{"formula": "HfO2 with the monoclinic P21/c structure, Y acceptors on 6.25% of the cation sublattice, O-site vacancies (1.56%) providing charge compensation", "case": "clamped to the polar phase's (001) plane at -3% biaxial strain, in its own lowest orientation, one quasi-random Hf30Y2O63 cell", "xc": "r²SCAN+rVV10", "effective coordination number around Y": 6.1, "mean Y bond length [angstrom]": 2.208, "effective coordination number around Hf": 6.5, "mean Hf bond length [angstrom]": 2.098, "effective coordination number around O": 3.4, "mean O bond length [angstrom]": 2.102}
{"formula": "Y,Nb-codoped polar orthorhombic ZrO2 (Pca2₁) with 6.25% Y and 6.25% Nb on the cation sites", "case": "clamped to the polar phase's (001) plane at 0% biaxial strain, in its own lowest orientation, one quasi-random Zr28Y2Nb2O64 cell", "xc": "r²SCAN+rVV10", "effective coordination number around Y": 6.8, "mean Y bond length [angstrom]": 2.263, "effective coordination number around Zr": 6.7, "mean Zr bond length [angstrom]": 2.146, "effective coordination number around Nb": 6.4, "mean Nb bond length [angstrom]": 2.042}
{"formula": "Hf0.5Zr0.5O2 with the monoclinic P21/c structure, Y acceptors on 6.25% of the cation sublattice, O-site vacancies (1.56%) providing charge compensation", "case": "clamped to the polar phase's (001) plane at +1% biaxial strain, in its own lowest orientation, one quasi-random Hf15Zr15Y2O63 cell", "xc": "r²SCAN+rVV10", "effective coordination number around Y": 6.8, "mean Y bond length [angstrom]": 2.273, "effective coordination number around Hf": 6.6, "mean Hf bond length [angstrom]": 2.130, "effective coordination number around Zr": 6.6, "mean Zr bond length [angstrom]": 2.144}
{"formula": "polar orthorhombic (Pca21) ZrO2 with Y on 6.25% of the cation sites and compensating vacancies on 1.56% of the O sites", "case": "(111) film at -1% biaxial strain, one quasi-random Zr30Y2O63 cell", "xc": "r²SCAN+rVV10", "effective coordination number around Y": 6.4, "mean Y bond length [angstrom]": 2.253, "effective coordination number around Zr": 6.7, "mean Zr bond length [angstrom]": 2.138, "effective coordination number around O": 3.4, "mean O bond length [angstrom]": 2.141}
{"formula": "antipolar orthorhombic (Pbca) Hf0.5Zr0.5O2 with Y on 12.5% of the cation sites and Ta on 12.5% of the cation sites", "case": "stress-free, one quasi-random Hf12Zr12Y4Ta4O64 cell", "xc": "r²SCAN+rVV10", "effective coordination number around Y": 6.8, "mean Y bond length [angstrom]": 2.257, "effective coordination number around Hf": 6.8, "mean Hf bond length [angstrom]": 2.138, "effective coordination number around Zr": 6.8, "mean Zr bond length [angstrom]": 2.148}
{"formula": "tetragonal (P42/nmc) Hf0.5Zr0.5O2 with Y on 6.25% of the cation sites and Ta on 6.25% of the cation sites", "case": "stress-free, one quasi-random Hf14Zr14Y2Ta2O64 cell", "xc": "r²SCAN+rVV10", "effective coordination number around Y": 7.7, "mean Y bond length [angstrom]": 2.307, "effective coordination number around Hf": 6.5, "mean Hf bond length [angstrom]": 2.133, "effective coordination number around Zr": 6.7, "mean Zr bond length [angstrom]": 2.154}
{"formula": "ZrO2 with the monoclinic P21/c structure, Y acceptors on 12.5% of the cation sublattice, O-site vacancies (3.12%) providing charge compensation", "case": "clamped to the polar phase's (001) plane at +2% biaxial strain, in its own lowest orientation, one quasi-random Zr28Y4O62 cell", "xc": "r²SCAN+rVV10", "effective coordination number around Y": 6.6, "mean Y bond length [angstrom]": 2.276, "effective coordination number around Zr": 6.5, "mean Zr bond length [angstrom]": 2.136, "effective coordination number around O": 3.4, "mean O bond length [angstrom]": 2.149}